At the PBEsol+D3(BJ) level, the (0001) surface of As3 N1 Si3 (space group No. 176) (3.8 Å thick film) shows an ionization potential of 5.65 eV.

At the GGA-PBE level, neutral interstitial B (B<sub>i</sub>) in B2 Ba1 S4 (space group No. 9) (cell size N<sub>atoms</sub> = 28) shows a total magnetic moment per cell of 1 μB and a maximum local spin moment of 0.108 μB.

According to GGA-PBEsol, the (11-20) surface of ordered Cd<sub>0.5</sub>Zn<sub>0.5</sub>Te (space group No. 160) (4.4 Å thick film) has a calculated min. direct gap of 2.173 eV.

According to r²SCAN+D3(BJ)-ATM, the neutral P vacancy (VP) in Al1 As2 Ga3 P1 Sb1 (space group No. 1) (32 atoms per supercell, pure elements as reference) (remark: doubtful: it includes the strain energy of another functional's geometry) has a formation energy E<sub>f</sub> of 3.82 eV.

At the GGA-PBEsol level, the (100) surface of gallium aluminum phosphide (Ga<sub>2</sub>AlP<sub>3</sub>) (space group No. 44) (3.9 Å thick film) shows a mean distance to the closest neighbouring atom of 2.285 Å, a geometric slab thickness excluding atomic radii of 2.349 Å and a shortest nearest-neighbor distance of 2.280 Å.

According to GGA-PBE, the neutral Ir vacancy (VIr) (site 4 of 6) in Ti-Mo-Ir compound Ti<sub>5</sub>MoIr<sub>6</sub> (space group No. 6) (cell size N<sub>atoms</sub> = 24) has an electronic density of states near the Fermi level (within about 0.4 eV) of 0.735 states/eV per atom.

According to PET-OMat-S (machine-learned potential), Pt4NiPd3Si8 (space group Pm) has a bulk modulus B<sub>0</sub> of 158 GPa.

At the GGA-PBE level, neutral interstitial Li (Li<sub>i</sub>) in lithium fluoride (LiF) (cell size N<sub>atoms</sub> = 54) shows a maximum atomic displacement in the host lattice of 0.405 Å.